Computed values

1. an adlayer of EtCp on Ni/Si-terminated NiSi(010) (axes b < a < c), 1.73 nm² cell: r²SCAN+rVV10//rev-vdW-DF2 (remark: not checked against measurements) ΔE_f per adsorbate at 4.6 nm^-2 vs. CH4(g) and H2(g), mean 7.43 eV
2. CHC* on Al-terminated γ-TiAl(110), lateral cell area: 1.37 nm²: r²SCAN+rVV10//rev-vdW-DF2 (remark: not checked against measurements; the slab's lower magnetic state isn't used) ΔE_f per adsorbate at 0.7 nm^-2 vs. CH4(g) and H2(g), mean 2.32 eV, ΔE_f per adsorbate at 2.9 nm^-2 vs. CH4(g) and H2(g), mean 2.33 eV, ΔE_f per adsorbate at 4.4 nm^-2 vs. CH4(g) and H2(g), mean 2.53 eV, ΔE_f per adsorbate at 5.8 nm^-2 vs. CH4(g) and H2(g), mean 2.70 eV, ΔE_f per adsorbate at 7.3 nm^-2 vs. CH4(g) and H2(g), mean 2.95 eV
3. an adlayer of C2H5 on Al-terminated Al3Ta(110), 1.4 nm² cell: RPBE//rev-vdW-DF2 (remark: not checked against measurements; the surface itself rearranges; at best metastable in rev-vdW-DF2; may be far too high, as forms that rebuild the surface were set aside) ΔE_f per adsorbate at 9.3 nm^-2 vs. CH4(g) and H2(g), mean 2.84 eV
4. layer of H adatoms on the (10-15) surface of Ru, lateral cell area: 1.35 nm²: r²SCAN+rVV10//rev-vdW-DF2 mean reaction energy per adsorbate for forming the adlayer from H2(g), at 0.7 nm⁻² -0.75 eV, mean reaction energy per adsorbate for forming the adlayer from H2(g), at 3.0 nm⁻² -0.76 eV, mean reaction energy per adsorbate for forming the adlayer from H2(g), at 5.9 nm⁻² -0.74 eV, mean reaction energy per adsorbate for forming the adlayer from H2(g), at 8.9 nm⁻² -0.69 eV, mean reaction energy per adsorbate for forming the adlayer from H2(g), at 11.8 nm⁻² -0.66 eV, mean reaction energy per adsorbate for forming the adlayer from H2(g), at 14.8 nm⁻² -0.62 eV
5. adlayer of MeCp on Si-terminated ZrSi2(021) (axes c < a < b), lateral cell area: 1.53 nm²: optB88-vdW//rev-vdW-DF2 (remark: not checked against measurements) ΔE_f per adsorbate at 4.6 nm^-2 vs. CH4(g) and H2(g), mean 6.02 eV
6. an adlayer of ScCp on Al/Sc-terminated Al3Sc(111), 2.03 nm² cell: r²SCAN+rVV10//rev-vdW-DF2 (remark: not checked against measurements; may be too high, as it was run without spin) E_form per adsorbate (mean, 3.4 nm⁻², reference states Sc(s), CH4(g), H2(g)) 4.08 eV, E_form per adsorbate (mean, 3.9 nm⁻², reference states Sc(s), CH4(g), H2(g)) 4.18 eV, E_form per adsorbate (mean, 4.4 nm⁻², reference states Sc(s), CH4(g), H2(g)) 4.28 eV
7. an adlayer of atomic N on Al/Co-terminated CoAl(110), 0.91 nm² cell: RPBE//rev-vdW-DF2 (remark: not checked against measurements; the surface itself rearranges) mean reaction energy per adsorbate for forming the adlayer from N2(g), at 11.0 nm⁻² 0.25 eV, mean reaction energy per adsorbate for forming the adlayer from N2(g), at 13.2 nm⁻² 0.39 eV
8. Si-terminated Mo5Si3(110) with an adlayer of CN, lateral cell area: 1.01 nm²: rev-vdW-DF2 (remark: not checked against measurements; the surface itself rearranges; at best metastable in rev-vdW-DF2; may be far too high, as forms that rebuild the surface were set aside) average formation energy per adsorbate at a coverage of 13.9 nm⁻², relative to gas-phase CH4, NH3 and H2 3.08 eV, average formation energy per adsorbate at a coverage of 14.9 nm⁻², relative to gas-phase CH4, NH3 and H2 3.27 eV